Task: estimate the hybrid DFT (HSE06) result for Ca_Sc in lithium scandium ruthenium oxide (LiSc₂RuO₆) [P2₁/c, No. 14] (1 in 8) (remark: not the ground state).
Answer: calculated energy gap between occupied and unoccupied states 1.028 eV, net spin magnetic moment per cell 11 Bohr magnetons and max. atomic spin moment ms 1.816 Bohr magnetons

Q: What does DFT (PBEsol) give for Ti_In in magnesium indium aluminum telluride (MgInAlTe₄) [I-4, No. 82] (1 in 5)?
A: The calculated energy gap between occupied and unoccupied states is 0.298 eV.

Q: What does DFT (PBEsol) give for Ag_Si in BC8 Si (1 in 64)?
A: The calculated energy gap between occupied and unoccupied states is 0.000 eV.

Task: estimate the hybrid DFT (HSE06) result for S_Te (next to 2 Pb and 4 Sn) in PbSnSeTe [P2/m, No. 10] (6.25% S).
Answer: calculated energy gap between occupied and unoccupied states 0.174 eV

Task: estimate the DFT (r2SCAN) result for V_In× (site 5 of 6) in In₆AlP₄As₃ [Cm, No. 8] (42-atom cell) (remark: doubtful: the moment doesn't fit the electron count, so bands are partly filled on this k-mesh).
Answer: calculated energy gap between occupied and unoccupied states 0.000 eV

Q: What does DFT-LDA give for Sn_Te× (next to 2 Ba and 4 Sn) in barium tin telluride (BaSn₂Te₃) [Pmc2₁, No. 26] (24-atom cell)?
A: The calculated energy gap between occupied and unoccupied states is 0.000 eV.

Q: What does DFT (r2SCAN) give for a neutral Sb-on-In antisite (site 2 of 3) in In6As5Sb [C2] (36-atom cell)?
A: The calculated energy gap between occupied and unoccupied states is 0.000 eV.

Q: What does DFT-LDA give for V_As× (next to 2 B) in In₂B₂PAs₃ [Cm, No. 8] (32-atom cell)?
A: The calculated energy gap between occupied and unoccupied states is 0.000 eV.